Ga3Co4Cr (space group #123), at 8 GPa
functional: DFT-LDA
density of states N(E) averaged over approximately EF ± 0.2 eV: 0.738 states/eV per atom
spin polarization P close to the Fermi level: 53.01 %
largest local magnetic moment (spin contribution): 1.362 μB
E_MAE (easy axis > 0): 0.035 meV/atom
K_MCA (> 0 for an easy axis): 0.527 MJ/m³
element-resolved orbital moment for the most magnetic element: 0.005 μB

AlB2-type molybdenum diboride, (11-20) plane strained biaxially by -3%
functional: r2SCAN+D3(BJ)
density of states N(E) averaged over approximately EF ± 0.2 eV: 0.435 states/eV per atom
mean Fermi speed: 7.197 10⁵ m/s
total energy per atom referenced to zero strain: 33.83 meV/atom
half-trace of the in-plane stress tensor (compression negative): -21.54 GPa

Cu3RhNi (space group #44)
functional: r2SCAN+rVV10
density of states N(E) averaged over approximately EF ± 0.2 eV: 0.945 states/eV per atom

Au2Pb5 (space group R-3m), at 0.5 GPa
functional: DFT-LDA
density of states N(E) averaged over approximately EF ± 0.2 eV: 0.533 states/eV per atom

MgPtNiIn (space group F-43m), at 8 GPa
functional: HSEsol
density of states N(E) averaged over approximately EF ± 0.2 eV: 0.351 states/eV per atom
mean Fermi speed: 9.632 10⁵ m/s

2H-NbSe2 (space group P63/mmc), +1.5% uniaxial strain along [1-100]
functional: HISS
density of states N(E) averaged over approximately EF ± 0.2 eV: 0.757 states/eV per atom

Ta6FeBi2 (space group P-62m)
functional: r2SCAN+rVV10
density of states N(E) averaged over approximately EF ± 0.2 eV: 0.601 states/eV per atom

PbCdTe2 (space group Amm2)
functional: r2SCAN+rVV10
density of states N(E) averaged over approximately EF ± 0.2 eV: 0.127 states/eV per atom

CuCo2Ca2O5 (space group #38), (001) plane strained biaxially by +2%
functional: DFT (PBEsol)
remark: doubtful
density of states N(E) averaged over approximately EF ± 0.2 eV: 0.698 states/eV per atom
spin polarization P close to the Fermi level: -57.22 %

Co6N (space group #162), treated as non-magnetic
functional: WC
density of states N(E) averaged over approximately EF ± 0.2 eV: 2.449 states/eV per atom

Bi2NiGd (space group #129)
functional: HSE06 hybrid DFT
density of states N(E) averaged over approximately EF ± 0.2 eV: 0.416 states/eV per atom
spin polarization P close to the Fermi level: -4.88 %
largest local magnetic moment (spin contribution): 6.912 μB

Cu3Ir (space group #12)
functional: DFT (PBEsol)
density of states N(E) averaged over approximately EF ± 0.2 eV: 0.674 states/eV per atom
mean Fermi speed: 3.917 10⁵ m/s

CoGdGe3 (space group #107)
functional: optB86b-vdW+U+SOC
density of states N(E) averaged over approximately EF ± 0.2 eV: 0.324 states/eV per atom
largest local magnetic moment (spin contribution): 6.853 μB
largest absolute orbital contribution to an atom's magnetic moment: 0.005 μB

HfPd2Te3Se3 (space group P3m1), on the lattice of PtPd2Te3Se3
functional: r2SCAN meta-GGA
density of states N(E) averaged over approximately EF ± 0.2 eV: 0.468 states/eV per atom

Al4PtCo2 (space group #166)
functional: WC
density of states N(E) averaged over approximately EF ± 0.2 eV: 0.386 states/eV per atom

HfTiVTe6 (space group P3m1)
functional: vdW-DF-C09
density of states N(E) averaged over approximately EF ± 0.2 eV: 0.559 states/eV per atom
spin polarization P close to the Fermi level: 43.45 %
largest local magnetic moment (spin contribution): 1.476 μB